T2-MgAl₂C₂ [P-3m1, No. 164] | AFQMC on cohesion (with the RPA's size correction) | auxiliary-field QMC cohesive energy E_coh 4.96 eV per atom | relative correlation contribution to the cohesive energy 34 %